Computed values

| Crystal | Space group | Functional | Result |
|---|---|---|---|
| Ca3SeO6 | P21/c | r2SCAN | C11 223 GPa; C12 109 GPa; C13 75.1 GPa; C22 227 GPa; C23 68.8 GPa; C33 249 GPa |
| Ge₄MnNi₃Sr₂ | P4̄m2 | r2SCAN | nearest-neighbour Ni–Ge distance 2.41 Å; nearest-neighbour Mn–Ge distance 2.50 Å; nearest-neighbour Sr–Ge distance 3.22 Å |